First-principles data

AlNbO4(20-1) (C2/m) deposited on TiO2(100) (P42/mnm); r2SCAN+rVV10; work of separation 0.658 J/m²; shortest distance across 1.84 Å; interface dipole -0.409 eV
Bi2O2Se(101) (I4/mmm) deposited on ZnS(10-10) (P63mc) [4H polytype]; r2SCAN+rVV10; work of separation 0.644 J/m²; shortest distance across 2.02 Å; interface dipole -1.83 eV
Y2O3(110) (Ia-3) deposited on SrS(100) (Fm-3m); r2SCAN+rVV10; work of separation 0.782 J/m²; shortest distance across 2.49 Å; interface dipole -0.597 eV
P63mc MgTe(11-20) on I4/mmm Ba2HfS4(001); r2SCAN+rVV10; work of separation 0.415 J/m²; shortest distance across 2.47 Å; interface dipole 1.66 eV
KH(100) (Fm-3m) deposited on BaSnO3(100) (Pm-3m); r2SCAN+rVV10; work of separation 2.21 J/m²; shortest distance across 1.90 Å; interface dipole -2.67 eV
BaSnO3(110) (Pm-3m) deposited on ScAlO3(100) (Pnma); r2SCAN+rVV10; work of separation 2.18 J/m²; shortest distance across 1.79 Å; interface dipole 0.139 eV
PtS2(0001) (P-3m1) deposited on TaVO5(010) (Pnma); r2SCAN+rVV10; work of separation 0.220 J/m²; shortest distance across 2.86 Å; interface dipole -0.385 eV
HoMg(110) (Pm-3m) deposited on GeTe(11-20) (R3m), lattice match 2; r2SCAN+rVV10 (remark: this method failed a lab check: work of separation); work of separation 1.96 J/m²
P63/mmc MoS2(0001) on R-3 MgPdF6(0001), fit 2; r2SCAN+rVV10; work of separation 0.413 J/m²; shortest distance across 2.88 Å; interface dipole -2.72 eV
LaNbO4(22-1) (C2/c) deposited on CaMg2As2(10-11) (P-3m1), lattice match 2; r2SCAN+rVV10; work of separation 0.926 J/m²; shortest distance across 2.05 Å; interface dipole -0.285 eV
Li3Sb(111) (Fm-3m) deposited on RuTe2(111) (Pa-3); r2SCAN+rVV10; work of separation 1.01 J/m²; shortest distance across 2.67 Å; interface dipole -2.18 eV
Re(0001) coating on LaAlO3(10−14); r2SCAN+rVV10 (remark: this method failed a lab check: a work of adhesion's change between two substrates); work of separation 1.48 J/m²; work of adhesion (at most twice the metal's surface energy) 1.48 J/m²; contact angle 123 degrees